Calculations on a zero-bias MIM junction of FE Hf0.5Zr0.5O2(111) (Pca2_1) with Ru(0001) on both sides (6 cation layers, ordered alloy, hcp Ru strained to match the film, abrupt interfaces, single domain, P referenced to cubic fluorite, 1/2 extra H per outermost cation at the top interface, P pointing toward that interface) with TASK on r2SCAN+rVV10 geometries (remark: not checked against measurements) yield an electric field across the film thickness (negative when opposing the polarisation) of 0.7 MV/cm.
Calculations on an orthorhombic (Pca2_1) Hf0.5Zr0.5O2(001) ferroelectric capacitor with Zr-terminated ZrB2(0001) electrodes at zero bias (monodomain ordered-alloy ferroelectric 8 cation layers thick, AlB2-type ZrB2 constrained to its in-plane lattice, abrupt interfaces, polarization with respect to Fm-3m fluorite) with TASK on r2SCAN+rVV10 geometries (remark: not checked against measurements; the film became distorted at an interface) yield an electric field across the film thickness (negative when opposing the polarisation) of -2.9 MV/cm.
Calculations on a zero-bias MIM junction of FE Hf0.5Zr0.5O2(001) (Pca2_1) with Rh(111) on both sides (8-cation-layer film, cation-ordered, fcc Rh electrodes strained to the film's lattice, monodomain, sharp interfaces, polarization referenced to the cubic fluorite phase) with LDA on r2SCAN+rVV10 geometries (remark: not checked against measurements; the electrode is strained by up to 5.4%) yield an electric field across the film thickness (negative when opposing the polarisation) of 1.3 MV/cm.
Calculations on (0001)-oriented wurtzite Ga0.67Sc0.33N between short-circuited tantalum-terminated TaN(111) electrodes (monodomain ordered-alloy slab of 8 cation planes, minority cations forming zigzag chains, NaCl-structure TaN strained to be commensurate with the slab) with RPBE on r2SCAN+rVV10 geometries (remark: not checked against measurements; the electrode is strained by up to 6.5%; an interface reacted) yield an electric field across the film thickness (negative when opposing the polarisation) of -3.8 MV/cm.
Calculations on (100)-oriented t-Hf0.5Zr0.5O2 (P42/nmc) between two molybdenum (110) electrodes shorted together (8 cation planes thick, ordered alloy, clamped to the polar phase's lattice, pseudocubic indices, fourfold axis in the plane along the polar phase's long axis, bcc Mo strained to fit the film, abrupt single-domain model) with LDA on r2SCAN+rVV10 geometries (remark: not checked against measurements) yield a magnitude of the out-of-plane electric field in the film of 0.1 MV/cm.
Calculations on a short-circuited NiAl/KNbO3/NiAl (001) heterostructure with Ni-terminated NiAl and with KNbO3 in the tetragonal P4mm phase (17 cation planes with NbO2 outermost, NiAl (structure type CsCl) strained to the film's in-plane cell, sharp-interface monodomain model) with LDA on r2SCAN+rVV10 geometries (remark: not checked against measurements; sensitive to the k-mesh; carriers spilled into the film in r2SCAN+rVV10, so barriers and fields reflect a pinned band edge, not the interface) yield an electric field across the film thickness (negative when opposing the polarisation) of -1.1 MV/cm.
Calculations on a shorted capacitor of tetragonal (P4mm) BaTiO3 (001) between NiO2-ended LaNiO3(001) electrodes (17 cation planes thick, ending in BaO, cubic perovskite LaNiO3 strained to fit the film, abrupt single-domain model) with PBEsol on r2SCAN+rVV10 geometries (remark: not checked against measurements; sensitive to spin; a band edge is near the Fermi level in r2SCAN+rVV10, so carriers may spill into the film) yield an electric field across the film thickness (negative when opposing the polarisation) of -1.6 MV/cm.
With PBEsol on r2SCAN+rVV10 geometries, we obtain for a shorted capacitor of polar (Pca21) Hf0.5Zr0.5O2 (001) between CoSi2(110) electrodes (8 cation planes thick, ordered alloy, fluorite-type CoSi2 strained to fit the film, abrupt single-domain model, polarization counted from cubic fluorite) (remark: not checked against measurements) an electric field across the film thickness (negative when opposing the polarisation) of 0.5 MV/cm.
With PBEsol on r2SCAN+rVV10 geometries, we obtain for a short-circuited RuAl/BaTiO3/RuAl (001) heterostructure with Ru-terminated RuAl and with BaTiO3 in the tetragonal P4mm phase (16 cation planes thick, ending in TiO2 below and BaO above, CsCl-type RuAl strained to fit the film, abrupt single-domain model, polarized away from the top interface) (remark: not checked against measurements; the electrode is strained by up to 5.9%; carriers spilled into the film in r2SCAN+rVV10, so barriers and fields reflect a pinned band edge, not the interface) an electric field across the film thickness (negative when opposing the polarisation) of 0.1 MV/cm.
Calculations on a wurtzite-phase Al0.67Sc0.33N(0001) layer between two tantalum (110) contacts held at the same potential (8 cation planes thick, ordered alloy with zigzag chains of the rarer cation, bcc Ta strained to fit the film, single domain) with TASK on r2SCAN+rVV10 geometries (remark: not checked against measurements; the electrode is strained by up to 5.2%; an interface reacted) yield an electric field across the film thickness (negative when opposing the polarisation) of 0.9 MV/cm.
Calculations on tetragonal-phase (P4mm) BaTiO3(001) with SrO-terminated SrRuO3(001) top and bottom contacts shorted together (TiO2-terminated film of 17 cation planes under -1% biaxial strain, cubic perovskite SrRuO3 electrodes coherently strained to the film, sharp interfaces, monodomain) with TASK on r2SCAN+rVV10 geometries (remark: not checked against measurements; sensitive to spin; a band edge is near the Fermi level in r2SCAN+rVV10, so carriers may spill into the film) yield an electric field across the film thickness (negative when opposing the polarisation) of -3.4 MV/cm.
Calculations on the Zr(0001)/w-Al0.75Sc0.25N(0001)/Zr(0001) junction in short circuit (8 cation layers thick, ordered alloy with zigzag minority-cation chains, hcp Zr strained to match the film, single domain) with PBEsol on r2SCAN+rVV10 geometries (remark: not checked against measurements; an interface reacted) yield an electric field across the film thickness (negative when opposing the polarisation) of 4.7 MV/cm.
With r2SCAN+rVV10, we obtain for the Ru(0001)/w-AlN(0001)/Ru(0001) junction in short circuit (10 cation planes thick, hcp Ru strained to fit the film, abrupt single-domain model) (remark: not checked against measurements; sensitive to the k-mesh) an electric field across the film thickness (negative when opposing the polarisation) of 0.8 MV/cm.
With PBEsol on r2SCAN+rVV10 geometries, we obtain for a wurtzite-phase Al0.67Sc0.33N(0001) layer between two platinum (111) contacts held at the same potential (t_FE = 10 cation layers, ordered alloy (minority-cation zigzag chains), Pt (fcc) strained to the FE, abrupt interfaces, single domain) (remark: not checked against measurements) an electric field across the film thickness (negative when opposing the polarisation) of 1.3 MV/cm.
Calculations on an orthorhombic (Pca2_1) Hf0.5Zr0.5O2(001) ferroelectric capacitor with Ti-terminated TiN(111) electrodes at zero bias (8 cation planes thick, ordered alloy, rock-salt TiN strained to fit the film, abrupt single-domain model, polarization counted from cubic fluorite, with 1 O removed for each outermost cation at its top interface, polarized away from the top interface) with TASK on r2SCAN+rVV10 geometries (remark: not checked against measurements; the film became distorted at an interface) yield an electric field across the film thickness (negative when opposing the polarisation) of -4.0 MV/cm.
Calculations on a shorted MIM capacitor with a monoclinic (P21/c) Hf0.5Zr0.5O2(001) dielectric and W(110) electrodes (8 cation planes thick, ordered alloy, clamped to the polar phase's lattice, twofold axis a along the polar phase's long axis, bcc W strained to fit the film, abrupt single-domain model) with LDA on r2SCAN+rVV10 geometries (remark: not checked against measurements) yield a magnitude of the out-of-plane electric field in the film of 0.0 MV/cm.
Calculations on (0001)-oriented wurtzite AlN between short-circuited oxygen-terminated RuO2(100) electrodes (d = 8 cation planes, rutile RuO2 strained to be commensurate with the film, one domain) with RPBE on r2SCAN+rVV10 geometries (remark: not checked against measurements; an electrode reconstructed; an interface reacted) yield an electric field across the film thickness (negative when opposing the polarisation) of -7.9 MV/cm.
With r2SCAN+rVV10, we obtain for a shorted capacitor of wurtzite AlN (0001) between Al-ended CoAl(001) electrodes (8 cation planes thick, CsCl-type CoAl strained to fit the film, abrupt single-domain model) (remark: not checked against measurements) an electric field across the film thickness (negative when opposing the polarisation) of 6.7 MV/cm.
With TASK on r2SCAN+rVV10 geometries, we obtain for a short-circuited RhAl/BaTiO3/RhAl (001) heterostructure with Rh-terminated RhAl and with BaTiO3 in the tetragonal P4mm phase (17 cation planes with BaO outermost, RhAl (structure type CsCl) strained to the film's in-plane cell, sharp-interface monodomain model) (remark: not checked against measurements; the electrode is strained by up to 5.7%) an electric field across the film thickness (negative when opposing the polarisation) of -0.2 MV/cm.
Calculations on a Pca2_1 HfO2(111) ferroelectric capacitor with Si-terminated CoSi2(111) electrodes under short-circuit boundary conditions (6 cation planes in the film, lattice mismatch taken up by straining the CaF2-type CoSi2, sharp-interface monodomain model, polarization relative to the cubic fluorite parent) with r2SCAN+rVV10 (remark: not checked against measurements; the electrode is strained by up to 5.3%) yield an electric field across the film thickness (negative when opposing the polarisation) of 2.0 MV/cm.
With RPBE on r2SCAN+rVV10 geometries, we obtain for (0001)-oriented wurtzite Al0.67Sc0.33N between short-circuited vanadium-terminated VN(111) electrodes (monodomain ordered-alloy ferroelectric (zigzag minority-cation chains) 8 cation layers thick, B1 VN constrained to its in-plane lattice, abrupt interfaces) (remark: not checked against measurements; an electrode reconstructed) an electric field across the film thickness (negative when opposing the polarisation) of 4.2 MV/cm.
With r2SCAN+rVV10, we obtain for a (100)-oriented tetragonal ZrO2 film (P42/nmc) sandwiched between short-circuited titanium-terminated TiN(111) electrodes (8 cation planes thick, clamped to the polar phase's lattice, pseudocubic indices, fourfold axis in the plane along the polar phase's long axis, rock-salt TiN strained to fit the film, abrupt single-domain model) (remark: not checked against measurements; a band edge is near the Fermi level in r2SCAN+rVV10, so carriers may spill into the film) a magnitude of the out-of-plane electric field in the film of 0.0 MV/cm.
Calculations on a wurtzite GaN(0001) slab between two RuAl(110) contacts held at equal potential (8 cation layers thick, CsCl-type RuAl strained to match the film, abrupt interfaces, single domain) with PBEsol on r2SCAN+rVV10 geometries (remark: not checked against measurements; the electrode is strained by up to 7.6%) yield an electric field across the film thickness (negative when opposing the polarisation) of 2.0 MV/cm.
With LDA on r2SCAN+rVV10 geometries, we obtain for the SrVO3(001)/Pca2_1-ZrO2(001)/SrVO3(001) heterostructure in short circuit with SrO electrode termination at both interfaces (8 cation planes thick, cubic perovskite SrVO3 strained to fit the film, abrupt single-domain model, polarization counted from cubic fluorite) (remark: not checked against measurements; the electrode is strained by up to 6.3%; sensitive to spin) an electric field across the film thickness (negative when opposing the polarisation) of 1.3 MV/cm.
With TASK on r2SCAN+rVV10 geometries, we obtain for a shorted capacitor of polar (Pca21) Hf0.5Zr0.5O2 (001) between Al(110) electrodes (8 cation planes thick, ordered alloy, fcc Al strained to fit the film, abrupt single-domain model, polarization counted from cubic fluorite) (remark: not checked against measurements; the electrode is strained by up to 6.9%; an electrode reconstructed) an electric field across the film thickness (negative when opposing the polarisation) of 1.9 MV/cm.
Calculations on (0001)-oriented wurtzite GaN between short-circuited nitrogen-terminated HfN(111) electrodes (t_FE = 8 cation layers, HfN (rock salt) strained to the FE, abrupt interfaces, single domain) with RPBE on r2SCAN+rVV10 geometries (remark: not checked against measurements; an electrode reconstructed; sensitive to the k-mesh; a band edge is near the Fermi level in r2SCAN+rVV10, so carriers may spill into the film) yield an electric field across the film thickness (negative when opposing the polarisation) of 1.9 MV/cm.
With r2SCAN+rVV10, we obtain for a polar tetragonal (P4mm) BaTiO3(001) slab between the (001) faces of two short-circuited rhodium electrodes (17 cation planes thick, ending in BaO, fcc Rh strained to fit the film, abrupt single-domain model) (remark: not checked against measurements) an electric field across the film thickness (negative when opposing the polarisation) of 1.2 MV/cm.
Calculations on a zero-bias MIM junction of FE HfO2(001) (Pca2_1) with Hf(0001) on both sides (single-domain film of 8 cation planes, atomically sharp contacts to hcp hafnium strained to match it, polarization with respect to the cubic fluorite phase) with LDA on r2SCAN+rVV10 geometries (remark: not checked against measurements; the electrode is strained by up to 5.6%) yield an electric field across the film thickness (negative when opposing the polarisation) of 2.4 MV/cm.
Calculations on an MFM capacitor of tetragonal (P4mm) KNbO3 (001) with its TiN(001) top and bottom electrodes shorted (17 cation planes thick, ending in NbO2, rock-salt TiN strained to fit the film, abrupt single-domain model) with TASK on r2SCAN+rVV10 geometries (remark: not checked against measurements; the electrode is strained by up to 6.0%; sensitive to the k-mesh; carriers spilled into the film in r2SCAN+rVV10, so barriers and fields reflect a pinned band edge, not the interface) yield an electric field across the film thickness (negative when opposing the polarisation) of -0.1 MV/cm.
With PBEsol on r2SCAN+rVV10 geometries, we obtain for a shorted capacitor of wurtzite Al0.67Sc0.33N (0001) between Al(111) electrodes (8 cation planes thick, ordered alloy with zigzag chains of the rarer cation, fcc Al strained to fit the film, abrupt single-domain model, with 1 N removed and 1 O added for each outermost cation at its top interface, polarized toward the top interface) (remark: not checked against measurements; an electrode reconstructed; carriers spilled into the film in r2SCAN+rVV10, so barriers and fields reflect a pinned band edge, not the interface) an electric field across the film thickness (negative when opposing the polarisation) of -5.6 MV/cm.
With LDA on r2SCAN+rVV10 geometries, we obtain for (0001)-oriented wurtzite AlN between short-circuited carbon-terminated TaC(111) electrodes (t_FE = 8 cation layers, TaC (rock salt) strained to the FE, abrupt interfaces, single domain) (remark: not checked against measurements) an electric field across the film thickness (negative when opposing the polarisation) of 8.9 MV/cm.
With TASK on r2SCAN+rVV10 geometries, we obtain for (0001)-oriented wurtzite Al0.67Sc0.33N between short-circuited ruthenium-terminated RuAl(001) electrodes (t = 8 cation layers, ordered zigzag chains of minority cations, RuAl (CsCl type) strained to film, monodomain, abrupt interfaces) (remark: not checked against measurements; the electrode is strained by up to 5.5%) an electric field across the film thickness (negative when opposing the polarisation) of -3.9 MV/cm.